Simulation summary

bare Pt(111), HfCl4 adsorbed on a full inhibitor layer of ethanol (bound by EtOH → C2H5O* + ½ H2; 4.2 per nm²), less one molecule per cell,, 1.67 nm² cell; r2SCAN+rVV10; shortest chlorine–platinum distance, from the molecule to the surface 2.48 angstrom; smallest separation between an Hf atom of the molecule and an O atom of an inhibitor 2.18 angstrom; height of the precursor Hf atom above the topmost heavy atom of the undisturbed layer 1.0 angstrom; total Bader charge of the adsorbed molecule 0.05 e